First-principles data

According to HSE06-D3(BJ) on r2SCAN+rVV10 geometries, a bilayer of GaSe-type Ga2SSe (Se-Ga-Ga-S from the bottom) on PtSe2 sliding from AbC AccA to AbC BaaB stacking (sites lettered from the bottom, anions in capitals, strained to a common lattice) (remark: not checked against measurements; rough at this method's coarser settings) has a change in electrostatic potential difference across the slab (vacuum above minus vacuum below) of -90.5 mV and a half the magnitude of the change in 2D out-of-plane polarization on switching of 0.401 pC/m. At the r2SCAN ΔSCF level, the O atom (of those within 4 Å) whose 1s level changes most at an O vacancy (charge +2) in In-Ga-Zn oxide (amorphous, 1:1:2 metal atomic ratio) (remark: not checked against measurements; a learned potential made the glass; without the cell's charged background, about 0.2 eV higher per unit of positive charge; some sites aren't minima in HSE06; most sites include a lasting rearrangement of the glass) shows an O 1s XPS binding-energy shift from the element's average in the defect-free film (mean over the 3 sites with a bonding environment of 1 In, 1 Ga and 1 Zn) of 0.54 eV. According to HSE06-D3(BJ)//r2SCAN+rVV10, the reaction Ga-O-H* + SiMe3(NMe2) → Ga-O-SiMe3* + HNMe2 (next cycle's ligand exchange; following O-H* + GaMe3 → O-GaMe2* + CH4 and then O-GaMe2* + H2O → O-GaMe(OH)* + CH4 and then O-GaMe(OH)* + H2O → O-Ga(OH)2* + CH4; the grafted Ga is bonded to one O and one OH of the surface) on α-cristobalite SiO2(101) surface with 4.9 single silanol groups/nm² (1.63 nm² cell) (remark: not checked against measurements; includes a rearrangement of the surface; the starting surface has a lower form) has a ΔE_ads of the pre-reaction complex (negative when bound) of -1.43 eV. At the r2SCAN-D4//ωB97X-D3(BJ) level, the gas-phase reaction Al(CH3CH(CH3)O)(CH3)2 + B(OH)(OSiH3)2 → Al(OB(OSiH3)2)(CH3)2 + CH3CH(CH3)OH (second reactant: a molecular model of boron's hydroxyl; surface modeled: silica) (remark: not checked against measurements; the new group bends back onto the metal, which a surface may not allow) shows a heat of reaction ΔH at 298 K of -28.8 kJ mol⁻¹.